Calculated properties

HSE06 run on La3MoO7(110) slab [Cmcm], terminated by a half-occupied layer of O over 3 O, from the bulk band edges finished: ionization energy = 4.8 eV
HSE06 run on SrCa(O2)2 [C2/m], (20-1) surface, ending in O over Sr, from the bulk band edges finished: ionization energy = 4.9 eV
r2SCAN+rVV10 run on γ-InSe [R3m], (0001) surface, ending in Se over In, from the bulk band edges finished: ionization energy = 5.5 eV
r2SCAN run on Rb2ZnH4 [Pnma], (100) surface, ending in Rb over H, from the bulk band edges finished: ionization energy = 3.9 eV
r2SCAN+rVV10 run on PbS3 [P21/m], (001) surface, ending in S over S and S, from the bulk band edges finished: ionization energy = 5.0 eV
HSE06 run on Li2BeSiO4(010) slab [Pc], terminated by O over LiBe, O and O, from the bulk band edges finished: ionization energy = 7.9 eV
r2SCAN run on Sr2Ge3O8(110) slab [C2/m], terminated by O over O and SrGe, from the bulk band edges finished: ionization energy = 6.5 eV
r2SCAN+rVV10 run on BaGa4Se7 [Pc], (010) surface, ending in half a plane of Se over BaGaSe, from the bulk band edges finished: ionization energy = 6.2 eV
r2SCAN run on KTlO(001) slab [C2/m], terminated by K over O, from the bulk band edges finished: ionization energy = 2.6 eV
r2SCAN+U run on Ba2La2CoTe2O12(0001) slab [R-3], terminated by Ba over 3 O, from the bulk band edges finished: ionization energy = 4.3 eV
HSE06 run on Cu2CdSiTe2S2(110) slab [C2], terminated by a half-occupied layer of Cd over S, from the bulk band edges finished: ionization energy = 5.6 eV
r2SCAN run on CuAu-ordered GaAlAs2 [P-4m2], (100) surface, ending in GaAs over AlAs, from the bulk band edges finished: ionization energy = 5.4 eV